Computed values

Calculations on neutral C at an interstitial site in Pd9AgSn2 (#123) (cell size N_atoms = 24) with r2SCAN+SOC yield a DOS near E_F (about ±0.4 eV) of 0.480 states/eV per atom. With HSE06 hybrid DFT, we obtain for a neutral Cu monovacancy (next to 12 Cu) in RuCu5 (#12) (30-atom host supercell, Ru-rich regime) (remark: doubtful: it includes the strain energy of another functional's geometry) a formation enthalpy of 1.04 eV.